Relaxed structures from a DFT study of Ni on In's site at the perfect screw dislocation in InP (F-43m)

They can include metastable forms and reference structures, such as a clean host or a free molecule. Learned potentials proposed many of the starting structures, and made any amorphous part.

The defect in the dipole's cell (In287NiP288, net moment 1 μB), relaxed in r2SCAN:
576
Lattice="22.1075 -20.4519 2.0873 21.4886 20.4519 -2.0897 0 0 16.707" pbc="T T T"
In 31.323 10.642 -1.034
P 14.398 9.725 -0.793
P 28.903 9.833 -0.806
In 14.392 7.169 -0.701
P 26.5 6.432 -0.617
P 21.65 9.807 -0.573
In 16.804 10.596 -0.636
In 24.061 10.676 -0.621
P 16.8 13.152 -0.602
In 26.463 14.105 -0.648
P 19.254 6.378 -0.542
In 21.662 7.249 -0.528
P 24.051 13.235 -0.546
In 19.205 14.026 -0.512
In 19.285 3.826 -0.381
P 19.181 16.579 -0.35
In 21.58 17.462 -0.33
In 17.107 0.408 -0.041
In 42.357 0.418 0.023
P 21.489 20.008 -0.031
In 6.02 0.497 0.104
P 26.769 -3.793 0.423
In 14.701 -3.072 0.413
P 5.918 3.036 0.414
In 37.404 3.753 0.433
In 29.178 -2.893 0.528
P 34.999 2.855 0.593
P 12.349 -4.046 0.736
In 8.327 3.848 0.679
In 12.286 -6.564 0.814
P 8.33 6.415 0.785
P 31.624 -7.209 0.868
In 32.549 7.211 0.891
P 10.749 9.779 1.023
P 32.549 9.776 1.016
In 30.151 3.798 1.142
In 10.748 7.213 1.134
P 9.839 -7.251 1.176
In 34.012 -6.329 1.223
P 30.14 6.378 1.202
In 13.169 10.601 1.248
P 33.957 -3.725 1.304
In 27.696 10.696 1.308
P 13.233 2.891 1.381
P 15.617 6.34 1.423
P 27.697 13.259 1.405
P 11.153 -0.613 1.521
In 18.027 7.205 1.53
In 25.284 7.277 1.474
P 18.019 9.763 1.467
P 25.281 9.837 1.455
In 20.427 10.634 1.517
In 15.572 14.013 1.465
P 4.944 -3.787 1.637
In 36.4 -2.998 1.633
In 7.341 -2.878 1.559
P 27.742 3.021 1.601
In 15.63 3.781 1.586
P 22.876 6.407 1.568
P 20.416 13.191 1.574
In 22.823 14.063 1.561
P 20.499 2.968 1.738
In 22.899 3.851 1.72
P 22.788 16.617 1.74
P 36.186 -0.449 1.94
In 27.794 0.474 1.919
In 13.462 0.382 2.005
P 18.21 -0.464 2.115
P 25.41 -0.412 2.073
In 20.604 0.423 2.062
In 38.647 0.39 2.075
In 2.379 0.455 2.078
P 7.237 -0.357 2.17
P 20.803 -17.485 2.397
In 23.205 -16.6 2.408
P 23.113 -3.831 2.4
In 18.286 -3.014 2.387
P 15.886 -3.893 2.526
In 25.517 -2.951 2.454
P 38.642 2.929 2.489
In 4.717 3.875 2.519
P 23.18 -14.045 2.561
In 18.329 -13.258 2.599
In 25.588 -13.177 2.643
In 20.736 -9.821 2.613
P 20.73 -7.263 2.56
In 23.137 -6.386 2.571
P 15.918 -14.133 2.698
P 18.328 -10.697 2.663
P 25.588 -10.616 2.673
P 28 -7.183 2.732
In 15.893 -6.449 2.663
P 30.444 -3.768 2.748
In 11.038 -3.02 2.695
In 27.996 -9.743 2.819
P 9.555 3.124 2.839
In 33.825 3.757 2.788
In 13.483 -9.863 2.876
P 13.488 -7.307 2.916
In 30.423 -6.345 2.925
P 33.776 6.327 2.931
In 9.485 0.587 3.088
In 31.33 10.66 3.138
P 35.273 -7.29 3.289
In 8.627 -6.334 3.309
P 31.353 3.114 3.318
P 11.985 6.347 3.274
In 28.919 7.251 3.311
In 11.991 3.775 3.394
P 14.379 9.768 3.384
P 28.915 9.818 3.36
P 8.663 -3.76 3.511
In 32.819 -3.076 3.531
In 14.394 7.203 3.477
In 16.795 10.612 3.538
In 26.458 14.095 3.523
P 19.244 6.359 3.635
P 26.503 6.429 3.555
In 21.651 7.237 3.649
P 21.645 9.796 3.603
In 24.054 10.667 3.554
P 16.783 13.172 3.567
P 24.048 13.225 3.628
P 37.665 -3.88 3.684
P 16.856 2.921 3.722
In 26.519 3.874 3.685
In 19.193 14.037 3.664
In 3.702 -2.952 3.772
In 40.069 -3.01 3.83
P 24.12 3.002 3.822
In 19.264 3.802 3.798
P 19.16 16.594 3.828
In 21.564 17.473 3.852
In 31.074 0.757 4.034
P 39.977 -0.46 4.094
In 16.901 0.384 4.139
In 24.204 0.458 4.129
P 3.533 -0.417 4.157
P 21.823 -0.441 4.161
P 28.895 -0.425 4.152
In 35.276 0.407 4.22
In 42.376 0.42 4.153
In 5.906 0.454 4.245
P 21.455 20.02 4.154
P 14.462 -0.487 4.25
P 24.424 -17.452 4.476
In 19.566 -16.65 4.506
P 19.5 -3.872 4.484
In 21.898 -2.988 4.465
In 19.519 -6.427 4.644
P 26.735 -3.795 4.606
In 14.634 -3.033 4.587
P 5.943 3.016 4.592
In 37.436 3.785 4.632
P 19.55 -14.092 4.671
P 26.801 -14.022 4.738
In 21.958 -13.214 4.655
P 21.953 -10.655 4.704
In 24.363 -9.784 4.748
P 17.115 -7.303 4.735
P 24.354 -7.224 4.682
In 29.151 -2.959 4.747
In 14.707 -13.287 4.821
In 17.116 -9.859 4.765
In 26.764 -6.355 4.788
P 32.994 -0.66 4.82
P 35.031 2.902 4.831
In 29.21 -13.173 4.927
P 14.71 -10.732 4.92
P 29.207 -10.618 4.924
P 12.194 -3.779 4.885
In 8.326 3.961 4.901
In 12.229 -6.374 4.982
P 8.316 6.494 4.976
P 31.635 -7.258 5.055
In 32.56 7.211 5.069
In 31.63 -9.817 5.162
P 10.752 9.786 5.208
P 32.548 9.776 5.185
In 10.755 7.223 5.311
P 9.832 -7.223 5.356
In 34.084 -6.572 5.406
P 30.129 6.44 5.405
P 34.145 -4.047 5.499
In 30.093 3.902 5.515
In 13.172 10.593 5.471
In 27.687 10.685 5.468
P 13.217 2.828 5.593
P 15.608 6.319 5.593
P 18.015 9.759 5.635
P 25.275 9.828 5.628
P 27.68 13.243 5.579
In 7.364 -2.924 5.71
P 22.874 6.403 5.742
In 18.019 7.197 5.704
In 25.281 7.27 5.651
In 20.425 10.633 5.69
P 20.417 13.193 5.742
In 15.58 13.992 5.666
In 22.826 14.069 5.733
P 4.95 -3.803 5.808
In 36.502 -3.072 5.811
P 27.705 3.028 5.801
In 15.617 3.752 5.773
P 20.5 2.966 5.91
In 22.901 3.849 5.897
P 22.799 16.626 5.907
In 9.461 0.549 6.041
P 18.203 -0.477 6.21
P 36.564 -0.53 6.178
In 20.588 0.419 6.2
In 27.726 0.495 6.22
P 7.12 -0.418 6.298
P 25.358 -0.412 6.271
In 38.901 0.403 6.263
In 2.363 0.454 6.289
In 13.362 0.345 6.438
In 18.268 -3.022 6.545
P 20.8 -17.488 6.566
In 23.202 -16.607 6.577
P 23.105 -3.833 6.587
P 23.18 -14.052 6.734
P 20.728 -7.261 6.744
P 15.872 -3.908 6.657
In 25.506 -2.95 6.654
P 38.686 2.93 6.665
In 4.713 3.874 6.67
In 18.335 -13.246 6.778
In 25.588 -13.18 6.821
P 18.328 -10.689 6.848
P 25.58 -10.624 6.849
In 20.737 -9.819 6.793
In 15.889 -6.463 6.821
In 23.135 -6.388 6.755
P 15.925 -14.112 6.892
P 27.984 -7.215 6.904
P 30.418 -3.827 6.909
In 13.48 -9.865 7.012
In 27.993 -9.773 6.992
P 13.476 -7.307 7.012
P 9.544 2.984 6.969
In 33.733 3.774 7.015
In 30.403 -6.388 7.095
In 11.043 -3.129 7.127
P 32.978 -0.662 7.06
P 33.767 6.341 7.12
In 31.323 10.642 7.318
P 11.971 6.337 7.448
In 8.605 -6.356 7.498
In 32.853 -3.18 7.493
P 31.336 2.941 7.526
In 11.942 3.771 7.547
In 28.889 7.3 7.511
P 28.897 9.848 7.538
P 35.274 -7.303 7.565
P 11.156 -0.613 7.611
P 14.396 9.724 7.567
P 8.613 -3.797 7.724
P 26.491 6.43 7.737
In 14.393 7.166 7.655
In 16.804 10.592 7.719
In 24.06 10.675 7.73
In 26.461 14.104 7.699
P 19.254 6.376 7.811
In 21.662 7.247 7.827
P 21.649 9.805 7.779
P 16.8 13.149 7.754
P 24.05 13.234 7.805
In 19.204 14.025 7.843
P 37.668 -3.906 7.921
In 3.715 -2.937 7.94
P 16.891 2.935 7.905
In 26.503 3.877 7.906
In 40.065 -3.021 8.033
P 24.103 3.001 8.009
In 19.289 3.823 7.976
P 19.179 16.579 8.01
In 21.579 17.463 8.027
In 35.181 0.344 8.167
P 3.613 -0.399 8.335
P 21.756 -0.438 8.344
P 28.917 -0.422 8.312
In 17.114 0.407 8.316
In 24.141 0.456 8.324
P 21.485 20.009 8.332
P 14.779 -0.531 8.404
P 39.992 -0.477 8.367
In 42.375 0.419 8.374
In 6.016 0.496 8.458
In 21.872 -2.984 8.642
In 31.265 0.534 8.591
P 24.416 -17.449 8.653
In 19.593 -16.631 8.686
P 19.472 -3.866 8.658
P 19.562 -14.08 8.847
In 21.968 -13.209 8.83
In 19.504 -6.422 8.822
P 26.743 -3.808 8.781
In 14.702 -3.073 8.766
P 5.916 3.035 8.768
In 37.414 3.754 8.79
P 26.804 -14.021 8.916
P 21.958 -10.653 8.88
In 17.103 -9.851 8.945
In 24.366 -9.784 8.928
P 17.095 -7.291 8.915
P 24.357 -7.228 8.86
In 29.151 -2.929 8.902
In 14.696 -13.261 9.008
In 26.767 -6.362 8.964
P 35.013 2.832 8.966
In 8.326 3.845 9.032
In 29.207 -13.151 9.138
P 14.686 -10.696 9.097
P 29.212 -10.597 9.115
P 12.35 -4.046 9.089
P 8.329 6.412 9.14
P 31.633 -7.231 9.235
In 12.286 -6.564 9.167
In 31.64 -9.798 9.347
In 32.554 7.229 9.258
P 10.751 9.771 9.383
P 32.552 9.791 9.37
P 9.839 -7.25 9.527
In 10.747 7.207 9.491
In 34.032 -6.392 9.608
In 30.128 3.941 9.615
P 30.119 6.48 9.567
In 13.171 10.589 9.617
P 34.001 -3.804 9.721
P 13.235 2.89 9.736
In 27.691 10.706 9.659
P 15.618 6.339 9.778
In 25.284 7.28 9.837
P 18.02 9.762 9.823
P 25.28 9.839 9.807
P 27.696 13.268 9.754
In 15.578 14 9.83
In 7.34 -2.878 9.911
P 11.155 -0.612 9.873
In 15.632 3.78 9.941
P 22.877 6.406 9.924
In 18.029 7.204 9.884
In 20.428 10.633 9.871
P 20.416 13.19 9.928
In 22.823 14.063 9.915
P 4.942 -3.787 9.988
In 36.436 -3.039 9.998
P 27.745 3.012 9.97
P 20.502 2.967 10.098
In 22.903 3.85 10.092
P 22.787 16.617 10.095
P 36.271 -0.493 10.34
P 25.337 -0.416 10.439
In 13.465 0.382 10.359
In 20.607 0.424 10.444
In 38.702 0.386 10.442
In 2.376 0.454 10.436
In 27.71 0.453 10.37
P 18.213 -0.463 10.479
P 7.235 -0.357 10.523
P 20.81 -17.485 10.749
In 18.286 -3.013 10.746
In 23.21 -16.598 10.761
P 23.096 -3.837 10.752
In 25.496 -2.952 10.816
P 38.656 2.927 10.84
P 23.182 -14.044 10.914
P 20.725 -7.266 10.913
In 23.13 -6.39 10.926
P 15.887 -3.891 10.881
In 4.717 3.876 10.874
In 18.33 -13.258 10.953
In 25.589 -13.176 10.998
P 18.326 -10.698 11.017
P 25.588 -10.615 11.027
In 20.734 -9.823 10.967
In 15.894 -6.446 11.018
In 11.039 -3.018 11.048
P 15.92 -14.134 11.055
P 28.002 -7.181 11.085
P 30.459 -3.758 11.08
In 13.487 -9.855 11.232
In 27.996 -9.741 11.174
P 9.555 3.123 11.193
In 33.79 3.774 11.163
P 13.49 -7.301 11.271
In 30.422 -6.33 11.274
P 33.789 6.346 11.287
In 9.485 0.587 11.441
In 31.287 0.602 11.511
In 31.332 10.675 11.494
P 11.986 6.345 11.63
P 35.279 -7.306 11.682
In 8.628 -6.33 11.66
P 31.353 3.141 11.682
In 11.99 3.774 11.749
In 28.905 7.299 11.698
P 14.382 9.763 11.749
P 28.909 9.856 11.72
In 14.395 7.199 11.835
P 8.664 -3.756 11.863
In 32.832 -3.003 11.888
P 26.503 6.432 11.914
In 16.798 10.608 11.897
In 24.057 10.669 11.909
P 16.787 13.167 11.933
In 26.461 14.095 11.878
P 19.246 6.36 11.99
In 21.653 7.239 12.005
P 21.648 9.796 11.957
P 24.051 13.226 11.981
In 19.196 14.035 12.022
P 37.671 -3.897 12.065
In 3.701 -2.953 12.126
P 16.857 2.922 12.078
In 26.54 3.872 12.06
In 40.068 -3.015 12.196
P 24.135 3.003 12.189
In 19.266 3.803 12.156
P 19.16 16.591 12.191
In 21.563 17.472 12.21
P 29.051 -0.347 12.432
P 39.974 -0.467 12.484
P 3.531 -0.418 12.514
P 21.85 -0.432 12.539
In 16.903 0.385 12.5
In 42.37 0.418 12.522
In 24.244 0.46 12.55
P 21.453 20.018 12.518
P 14.463 -0.485 12.607
In 35.26 0.385 12.575
In 5.904 0.454 12.599
P 24.424 -17.451 12.831
P 19.506 -3.866 12.841
In 21.905 -2.979 12.828
In 19.575 -16.647 12.858
P 26.739 -3.781 12.945
In 14.637 -3.03 12.943
P 5.943 3.017 12.947
P 19.555 -14.089 13.024
In 21.962 -13.21 13.009
P 24.359 -7.217 13.033
In 19.524 -6.42 13.001
In 29.137 -2.871 13.032
P 32.954 -0.599 13.028
In 37.438 3.787 12.979
P 26.801 -14.021 13.092
P 21.956 -10.651 13.057
In 17.123 -9.852 13.12
In 24.365 -9.777 13.102
P 17.12 -7.296 13.09
In 26.767 -6.338 13.137
In 14.714 -13.276 13.179
P 12.196 -3.773 13.239
P 35.048 2.901 13.168
In 29.21 -13.171 13.281
P 14.718 -10.721 13.274
P 29.208 -10.615 13.278
In 12.232 -6.367 13.336
In 8.326 3.963 13.254
P 8.316 6.496 13.33
P 31.632 -7.249 13.403
In 32.554 7.231 13.419
In 31.628 -9.807 13.514
P 32.553 9.794 13.537
P 10.751 9.793 13.56
P 9.834 -7.211 13.709
In 10.754 7.23 13.664
In 34.068 -6.532 13.775
P 30.133 6.456 13.752
In 13.168 10.605 13.826
In 27.688 10.69 13.839
P 34.11 -4.011 13.875
P 13.216 2.828 13.947
In 30.148 3.903 13.851
P 15.61 6.317 13.949
P 27.68 13.248 13.939
In 25.285 7.274 14.008
P 18.018 9.758 13.992
P 25.277 9.832 13.985
In 20.428 10.633 14.044
In 15.574 14.003 14.023
In 7.365 -2.924 14.063
In 15.616 3.751 14.126
P 22.877 6.407 14.098
In 18.02 7.197 14.058
P 20.421 13.192 14.097
In 22.83 14.068 14.087
P 4.953 -3.803 14.161
In 36.471 -3.068 14.17
P 27.754 3.029 14.153
P 20.504 2.968 14.266
In 22.906 3.852 14.252
P 22.803 16.624 14.26
In 9.461 0.55 14.393
P 18.212 -0.473 14.569
P 36.5 -0.536 14.571
P 25.534 -0.367 14.638
In 20.599 0.421 14.566
In 38.842 0.395 14.639
In 2.362 0.453 14.646
In 28 0.496 14.604
P 7.12 -0.417 14.651
In 13.358 0.346 14.792
P 20.8 -17.488 14.922
In 23.201 -16.607 14.932
P 23.136 -3.813 14.94
In 18.275 -3.018 14.902
P 15.878 -3.902 15.012
In 25.54 -2.91 15.003
P 38.679 2.93 15.019
In 4.713 3.875 15.024
P 23.181 -14.05 15.089
In 18.342 -13.24 15.132
In 20.745 -9.809 15.147
P 20.741 -7.25 15.098
In 23.15 -6.371 15.107
P 15.935 -14.107 15.244
In 25.588 -13.177 15.175
P 18.337 -10.682 15.202
P 25.581 -10.62 15.202
In 15.894 -6.456 15.176
P 30.385 -3.8 15.209
In 27.993 -9.764 15.343
P 27.985 -7.207 15.251
P 32.677 -0.443 15.283
P 9.543 2.985 15.322
In 33.741 3.804 15.326
In 13.485 -9.855 15.365
P 13.481 -7.298 15.365
In 30.397 -6.35 15.429
In 11.043 -3.128 15.481
P 33.78 6.366 15.46
In 32.77 -2.977 15.775
P 31.4 2.871 15.78
P 11.97 6.34 15.8
P 35.268 -7.289 15.919
In 8.606 -6.353 15.855
In 11.941 3.774 15.899
In 28.912 7.278 15.87
P 11.152 -0.612 15.965
Ni 30.986 0.732 16.039
P 8.614 -3.795 16.078
In 26.514 3.874 16.219
P 37.651 -3.896 16.28
In 3.718 -2.938 16.294
P 16.889 2.936 16.257
In 40.05 -3.021 16.388
P 24.115 3 16.358
In 34.959 0.362 16.462
P 39.971 -0.478 16.727
P 3.618 -0.399 16.688
P 21.806 -0.428 16.692
P 29.238 -0.381 16.741
In 24.212 0.449 16.65
P 14.775 -0.531 16.756
P 24.416 -17.449 17.008
In 19.586 -16.634 17.041
P 19.487 -3.857 17.012
In 21.891 -2.975 16.991
P 19.562 -14.081 17.201
In 21.968 -13.207 17.184
P 21.961 -10.65 17.234
P 24.367 -7.22 17.213
In 19.513 -6.414 17.175
P 26.805 -14.018 17.269
In 17.111 -9.842 17.298
In 24.369 -9.778 17.28
P 17.104 -7.283 17.269
In 26.777 -6.348 17.312
In 14.705 -13.248 17.356
P 14.695 -10.685 17.449
In 29.208 -13.146 17.491
P 29.214 -10.59 17.466
In 31.64 -9.779 17.694
